DFT results

α-cristobalite SiO2(101) surface with 4.9 single silanol groups/nm², reaction O-W(NtBu)2(NMe2)* + NH3 → O-W(NtBu)(NH2)(NHtBu)(NMe2)* (addition across a double bond; following O-H* + W(NtBu)2(NMe2)2 → O-W(NtBu)2(NMe2)* + HNMe2; the grafted W is bonded to one O of the surface), in-plane supercell area of 1.63 nm² | r2SCAN+rVV10 (remark: charges from the smooth valence density) | QTAIM charge on the reacting W atom at the transition state 2.52 e | QTAIM charge on the reacting H atom at the transition state 0.51 e